gaseous Mo(NH3)⁻, sextet, in loosely held pieces, anion of: amminemolybdenum / ωB97X-D3(BJ) / Mo–N distance: 3.728 Å